DFT results

[PBEsol] trigonal BiGaTeO6 (P312, No. 149), (0001) surface (remark: may be polar): E_surf = 1.92 J/m^2
[Boltzmann equation in r²SCAN+U, with Zn's mass set to 300] monoclinic Zn2Pd3O8 (C2/m, No. 12), temperature: 300, mass of: Zn, mass: 300.0: r2SCAN+U Boltzmann-transport lattice thermal conductivity κ_lat at 300 K, averaged over x, y and z, with the mass of one element artificially changed = 7.27 W m-1 K-1, lattice thermal conductivity along the most conductive direction at 300 K from the Boltzmann transport equation (r2SCAN+U, atomic mass of one element changed) = 10.40 W m-1 K-1, smallest principal value of the lattice thermal conductivity tensor at 300 K from the Boltzmann transport equation with r²SCAN+U and a modified mass for one element = 4.12 W m-1 K-1, ratio of highest to lowest directional lattice thermal conductivity at 300 K from the Boltzmann transport equation with r2SCAN+U and a modified atomic mass for one element = 2.52, average κ_L without isotope scattering at 300 K (r2SCAN+U BTE, one element's mass changed) = 7.49 W m-1 K-1, average phonon linewidth-to-frequency ratio at 300 K from the r2SCAN+U Boltzmann transport equation with the mass of one element modified = 1.50 %
[r2SCAN] WRh (Pmma): transport spin polarization (negative if minority spins dominate) = 0.00 %, ħω_p (minimum over directions) = 6.28 eV, highest Drude plasma frequency along any direction = 7.40 eV, ρλ = 6.9 10⁻¹⁶ Ω m², minimum ρλ over the transport axes = 5.8 10⁻¹⁶ Ω m², resistivity × electron MFP, worst axis = 8.1 10⁻¹⁶ Ω m²
[HSE06] CaFe2O4-type BaDy2S4: enthalpy of formation = -2.39 eV atom⁻¹